Hf6TiC7 [R-3m], neutral C_i defect, 42-atom supercell, referenced to the pure elements
functional: optB88-vdW
remark: doubtful: it includes the strain energy of another functional's geometry
E_f: 2.8 eV

FrCuCl3 [C2/c], neutral Cu vacancy, 30-atom cell, from the pure elements
functional: r2SCAN+D3(BJ)
E_f: 2.4 eV